{"formula": "fluorinated (111) surface of bixbyite Y₂O₃ with 3.1 bridging F atoms per nm², following adsorption of 4.1 HF per nm²", "case": "1.94 nm² surface cell", "xc": "r2SCAN+rVV10", "remark": "a rebuilt layer, which a real surface needn't reach; from a provisional projection", "mean F-Y ICOHP (added F bonded to 3 Y) [eV]": -2.49, "mean F-Y bond order ICOBI (added F bonded to 3 Y)": 0.25}